DFT results

r²SCAN predicts that near-interface O interstitial in the o-Hf0.5Zr0.5O2(100)/a-Al2O3 stack (0.6 Å into the orthorhombic Hf0.5Zr0.5O2 from interface 1, bonded to 1 Hf + 1 O + 1 Zr at charge 0, bonded to 2 Al + 1 Hf + 1 Zr at charge -2) (remark: one site in one model; the defect moves or rebonds away from this site; its depth differs with its charge; the same calculation in HSE06 missed its lab check) has a (0/-2) charge transition level above the VBM of orthorhombic Hf0.5Zr0.5O2 of 1.61 eV. HSE06 predicts that Si-on-Hf substitution near the interface between an orthorhombic Hf0.5Zr0.5O2(100) overlayer and amorphous SiO2 (6.3 Å into orthorhombic Hf0.5Zr0.5O2 from interface 1, site bonded to 7 O) (remark: one site in one model; involves a charge at which the stack's own anions bond to each other; this method missed its lab check) has a (+2/0) charge transition level above the VBM of orthorhombic Hf0.5Zr0.5O2 of 1.16 eV, a trap depth ε(+2/0) below the o-Hf0.5Zr0.5O2 CBM of 4.41 eV, a defect level (+2/0) above E_V of a-SiO2 of 1.81 eV and an E_c − E(+2/0), amorphous SiO2 of 5.66 eV.